Computed values

Task: estimate the HSE06 hybrid DFT result for a Si dangling bond (backed by three Si, a model of the Pb1 centre) with added H near the interface of SiO2 on Si(001) (model 3) (1.1 Å into the Si from interface 1) (remark: one site in one model; shallow levels aren't counted; a lower structure may be missing).
Answer: thermodynamically stable charge state across the entire band gap of Si 0.00 e